First-principles data

At the HSE06 level, the Sc4STe5(100) surface [C2/m] (slab thickness = 8.4 Å) (remark: doubtful: it includes the strain energy of another functional's geometry) shows a surface formation energy of 0.20 J/m^2.
At the PBEsol level, a slab model of the (10-11) surface of intermetallic RhPt (film thickness ~9 Å, {533}-oriented with respect to the parent cubic axes, Ni in place of the outermost Pt) shows a net magnetization of 0.15 μB per atom.
At the vdW-DF2 level, the intermetallic CoNi2Zn(11-20) surface [R-3m] (slab thickness = 7.5 Å) shows a work function φ of 4.85 eV.
At the r2SCAN level, a P atom occupying a Se lattice site (site 1 of 2) in Hg2Zn2SeTe3 [Pm] (1 out of 4) shows a length of lattice vector a of 7.633 Å, a unit-cell parameter b of 4.328 Å, a length of lattice vector c of 14.70 Å, an average of the 4 shortest interatomic distances from the doping site of 2.405 Å and a per-atom volume change ΔV/V_0 of -1.483 %.
According to HSE06, SrSiO3 [R-3m] (remark: doubtful: two programs disagree under PBEsol) has a hole conductivity effective mass (directional harmonic mean) of 1.337 m_0.
According to r2SCAN, C substituting for N (next to 3 Sc and 3 Y) in YSc4InN6 [P-3m1] (1 in 18) has a calculated maximum gap around the Fermi energy of 0.519 eV and a calculated E_LUMO − E_HOMO of 0.000 eV.
According to PBEsol+D3(BJ), the calcium dioxide(100) surface [Pna2_1] (slab thickness = 3.5 Å) has an electron affinity (EA) of 1.96 eV.
According to r2SCAN, the intermetallic Sc2Pd4ZnIn(10-10) surface [R-3m] (slab thickness = 5.2 Å) has a surface formation energy of 1.39 J/m^2.